Calculated properties

RPBE run on intermetallic PdAl (P213), interstitial C (remark: not checked against measurements) finished: relative formation energy of C (most stable site = 0) under extreme Pd-rich conditions, at which a native defect forms at no energy cost = 0.00 eV, relative formation energy of C (most stable site = 0) under extreme Al-rich conditions, at which a native defect forms at no energy cost = 0.00 eV, formation energy relative to the most stable C site, at the midpoint of the chemical potential range = 0.00 eV
r²SCAN run on low-density amorphous InGaZnO4 (4.75 g/cm³), O atom (neighbours Ga at 1.89 Å (which has 4 O), Ga at 1.91 Å (4 O), Zn at 1.95 Å (4 O); 2.12 Å from the defect) at an O vacancy (charge +2; the missing O was bonded to 2 In and 1 Ga; nearest metals Ga at 2.0 Å, In at 2.4 Å, Zn at 2.8 Å, Ga at 2.8 Å and In at 2.8 Å) (remark: such values missed their lab check; a learned potential made the glass; includes a lasting rearrangement of the glass) finished: NQCC C_Q for ¹⁷O = -5.64 MHz, asymmetry parameter of the nuclear quadrupole interaction = 0.84
HSE06 run on 4H-carborundum, interstitial Co, 4H polytype, charge +1, spin 1, about C3v symmetry, nucleus: Si with 4 C at 1.86 to 1.93 Å and 1 Co at 2.52 Å, 2.52 Å from the atom with the most spin, mean of 3 alike (remark: the isotropic part lacks core polarization) finished: isotropic ²⁹Si hyperfine parameter A_iso = -6.90 MHz, silicon-29 dipolar hyperfine coupling constant (A∥ − A_iso)/2 = -0.86 MHz
PBEsol + defect scattering theory run on Al3Sc (scandium trialuminide) (Pm-3m), Pd replacing Sc (remark: not checked against measurements) finished: dρ_0/dc (c → 0) = 22.6 μΩ cm per at.%
PW6B95-D3(BJ)//ωB97X-D3(BJ) (ωB97X-V for some structures) run on reactant complex of the gas-phase reaction Ru(cymene) + Si(OH)4 → RuH(OSi(OH)3)(cymene), triplet; second reactant: a molecular model of a silanol, in a model with no Si-H; surface modeled: silica; cymene: p-cymene (remark: not checked against measurements) finished: enthalpy minus the summed enthalpies of the isolated reactants, all at 298 K = -71.7 kJ/mol
PBEsol ΔSCF on r2SCAN+rVV10 geometries run on Mo(110) surface with a 1/2 ML (2×1) oxygen overlayer in threefold sites, C atom (bonded to 3 H and N; C-N 1.48 Å; one of 5 alike) of intact adsorbed HfCp(NMe2)3, surface concentration Γ = 0.89 nm⁻² (remark: not checked against measurements; at best metastable, as a reacted form is lower) finished: work-function-corrected C 1s BE shift (adsorbate-free surface Φ added) relative to C coordinated to 3 H and one N in tris(dimethylamino)cyclopentadienylhafnium vapor = -0.47 eV
r2SCAN+rVV10 run on wurtzite AlN with B on 12.5% of the cation sites and Y on 12.5% of the cation sites, stress-free, one quasi-random Al36B6Y6N48 cell, lowest unconstrained path found for polarization reversal in 48 formula units finished: average volume per cation in the transition-state structure = 22.30 Å3, c/a (TS) = 1.641, calculated VBM–CBM gap (at the transition state) = 3.13 eV
r²SCAN run on amorphous 1:3:2 indium-gallium-zinc oxide, O atom (bonded to 2 In and 1 Ga; 2.98 Å from the defect) at an O vacancy (charge +2; the missing O was bonded to 1 In, 1 Ga and 1 Zn; nearest metals Zn at 2.4 Å, In at 2.5 Å, Ga at 2.8 Å, Zn at 3.1 Å and Zn at 3.3 Å) (remark: not checked against measurements; a learned potential made the glass; without the cell's charged background, about 0.2 eV higher per unit of positive charge; with the core hole its sign may differ) finished: initial-state ΔBE(O 1s) vs. the O mean in the defect-free film = -0.54 eV, defect-induced initial-state shift in the O 1s binding energy of the same atom = -0.06 eV
HSE06 run on MgO (magnesia) (Fm-3m), interstitial P, most stable configuration on the diffusion path (remark: a rival form or path lies close; not checked against measurements) finished: minimum principal component of the elastic dipole tensor, charge state +3, Fermi level at the valence band maximum (positive for expansion) = 27.7 eV, intermediate principal value of the force dipole tensor (elastic dipole, positive for dilation of the crystal) in the +3 charge state, EF at the valence band top = 27.7 eV, most positive principal value of the elastic dipole tensor for charge state +3, Fermi level pinned at the VBM (positive for an expansive defect) = 41.2 eV
RPBE on rescaled r2SCAN geometries run on Al (Fm-3m), free-standing 1.98 nm diameter [110] nanowire, 55 atoms per repeat finished: density of states at the Fermi level = 0.490 states/(eV atom)
r2SCAN-D4/SMD//B3LYP-D4 with no outer waters run on aqueous conversion of [Ce(HO2)2(OH)(H2O)4] (roughly square antiprismatic, doublet, ligand bound by 2 O and 1 OH, protonated at O and coordinated O) to [Ce(HO2)2(OH)(H2O)2] (pentagonal bipyramidal, doublet, ligand bound by 2 O and 2 OH, protonated at coordinated O ×2), balanced by liquid water; ligand, in any protonation state: peroxide (remark: not checked against measurements; Ce's f orbital was held fixed, which can move it by several kJ/mol) finished: standard-state Gibbs free energy change (25 °C) = -17.9 kJ/mol
LAK on r2SCAN geometries run on amorphous 2:3:1 indium-gallium-zinc oxide, Ga atom (bonded to 5 O; 2.96 Å from the defect) at interstitial H (charge -1; as a hydroxyl; nearest metals Ga at 2.5 Å, In at 2.5 Å, Ga at 2.6 Å, Ga at 3.0 Å and Ga at 3.0 Å) (remark: such values missed their lab check; a learned potential made the glass; it may ionize in a larger cell; metals trap two of the electrons, and in HSE06 such forms are almost never as stable as charge +1) finished: ⁷¹Ga quadrupole coupling constant (C_Q) = 9.3 MHz
transition-state theory on r2SCAN+rVV10 run on pristine W(110), reaction Mo(cht)(CO)3 → C10H7MoO3* + H* (by C-H scission; Mo(cht)(CO)3 = tricarbonyl(cycloheptatriene)molybdenum) at a full inhibitor layer of aniline (bound by aniline → C6H6N* + ½ H2; 2.0 per nm²), 1.48 nm² slab cell, gas phase at 10 Pa (remark: not checked against measurements; assumes that the H is carried off; with estimated vibrations) finished: common logarithm of the net per-site reaction rate in s⁻¹ at 150 °C, competition from other reactions ignored = 4.2, common logarithm of the net per-site reaction rate in s⁻¹ at 250 °C, competition from other reactions ignored = 4.1, common logarithm of the net per-site reaction rate in s⁻¹ at 350 °C, competition from other reactions ignored = 4.1
a mean-field microkinetic model on optB88-vdW//rev-vdW-DF2 (worse than guessing on published processes) run on thermal atomic layer deposition of MoSi2 from Mo(C6H6)2 followed by SiH3Cl on the Si-terminated (112) surface of tetragonal MoSi2, doses: 10 Pa for 2 s then 100 Pa for 10 s, with 5 s purges (remark: this model missed its lab check; the model has no sink for the precursor's carbon, so any that stays limits growth; some by-products' volatility is assumed; saturation is unsure, as dense layers rebuild the surface; no growth of MoSi2; that may be false, as this functional puts deposition too far uphill; not yet steady; the lack of growth may be false, as a ligand can't leave in the model) finished: net areal density of Mo atoms added per cycle at 200 °C = 0.00 atoms/nm², net areal density of Si atoms added per cycle at 200 °C = 0.00 atoms/nm²
r²SCAN run on Th substituting for Ir at the Σ5 (210)[001] symmetric tilt grain boundary in fcc Ir, one Th atom per 0.17 nm² of boundary, pulled along its normal at 0 K with the lateral lattice held, 30-site bicrystal 3.9 Å across at its narrowest with boundaries 13 Å apart (remark: not checked against measurements; the clean boundary gave way in part first, so it may depend much on the loading steps) finished: ideal tensile strength change vs. pristine GB = -23.9 %
r2SCAN ΔSCF on r2SCAN+rVV10 geometries run on clean α-Al2O3(0001), C atom (bonded to 2 F and 2 C; one of 4 alike) of intact adsorbed octafluorocyclobutane, surface concentration Γ = 0.73 nm⁻² (remark: not checked against measurements) finished: initial-state part of the C 1s shift (relative to C bonded to 2 F and 2 C in gaseous C4F8) = 0.71 eV
PBEsol run on zinc-blende indium(III) arsenide, Sn replacing As, net charge -1 e (remark: the host's gap nearly or wholly closes in this functional) finished: k_stretch(Sn–In) for the 4 nearest In atoms = 6.8 eV/Å²
HSE06+D3(BJ) run on an O dangling bond (backed by one Hf) near the interface of amorphous HfO2 on monolayer MoS2, 2.0 Å into the amorphous HfO2 from interface 1 (remark: one site in one model; a metastable level; this method missed its lab check) finished: trap energy ET − EV for the 0/-1 transition, with respect to the a-HfO2 valence band = 1.67 eV, E_CBM(a-HfO2) − ε(0/-1) = 3.88 eV
scalar-relativistic MP2 run on isolated system of one neutral cobalt atom and one neutral ruthenium atom, state: lowest found, energy reference: free atoms (remark: not checked against measurements) finished: interaction energy at a separation of 0.7 Å = 540.4 eV, interaction energy at a separation of 0.8 Å = 303.0 eV, interaction energy at a separation of 1.1 Å = 58.69 eV
transition-state theory on rev-vdW-DF2//r2SCAN+rVV10 run on a-Si3N4 with 4.3 NH2/nm² and 4.3 NH/nm², (ethylcyclopentadienyl)(pyrrolyl)ruthenium adsorbed, in-plane cell area 1.16 nm² (remark: not checked against measurements; one patch of a glass that a learned potential made; the slab has a lower form) finished: activation energy of non-dissociative desorption at 250 °C (Arrhenius) = 0.74 eV, decadic logarithm of the molecular desorption rate constant in s⁻¹ at 150 °C = 9.1, decadic logarithm of the molecular desorption rate constant in s⁻¹ at 250 °C = 10.8, decadic logarithm of the molecular desorption rate constant in s⁻¹ at 350 °C = 11.9, decadic logarithm of the molecular desorption rate constant in s⁻¹ at 450 °C = 12.7
PBE0-D3(BJ)/SMD//B3LYP-D4 run on the aqueous cleavage of the Si-O bond of Si(OH)2-O in the ring Si(OH)2O(SiH2O)4 (a cluster model of SiO2) by acid hydrolysis with H3O⁺, 3 further explicit waters, etchant at 1 mol/L, associative path (remark: this method missed its lab check; the change with temperature is unreliable; probably too high, as the hydronium must stay beside the bond) finished: log10 of the per-bond transition state theory rate in s⁻¹ at 80 °C in 1 M etchant = -1.7, log10 of the per-bond transition state theory rate in s⁻¹ at 160 °C in 1 M etchant = -1.0
RPBE//rev-vdW-DF2 run on reaction HN(CH3)2* → N(CH3)2* + H* on Si-terminated ZrSi2(021) (axes c < a < b) finished: ETS − EIS, with the adsorbed reactant as initial state = 0.84 eV, Ea,app (from the gas-phase reactant) = 0.66 eV
ωB97M-V//ωB97X-D3(BJ) run on electron-impact dissociative attachment of AlH(NH3) gas forming Al(NH3) and H⁻ (remark: not checked against measurements; a structure keeps a stray imaginary mode) finished: 0 K thermochemical threshold energy = 2.38 eV
transition-state theory on HSE06-D3(BJ)//r2SCAN+rVV10 run on H-terminated Si(110) except at the reaction site, reaction SiH2Cl2(g) → SiHCl2* + H* (dissociative adsorption) at two bonded surface atoms (bare Ge and bare Ge), in-plane supercell area 1.25 nm² (remark: r2SCAN+rVV10 missed its lab check on barriers) finished: log10 of the rate in s⁻¹ per unoccupied site for gas-phase reactant at 1 Torr crossing the barrier at 400 °C = -0.5, log10 of the rate in s⁻¹ per unoccupied site for gas-phase reactant at 1 Torr crossing the barrier at 600 °C = -0.1, log10 of the rate in s⁻¹ per unoccupied site for gas-phase reactant at 1 Torr crossing the barrier at 800 °C = 0.2, log10 of the rate in s⁻¹ per unoccupied site for gas-phase reactant at 1 Torr crossing the barrier at 1000 °C = 0.4, log10 of the surface reaction rate constant in s⁻¹, starting from the adsorbed state, at 400 °C = 6.5, log10 of the surface reaction rate constant in s⁻¹, starting from the adsorbed state, at 600 °C = 7.7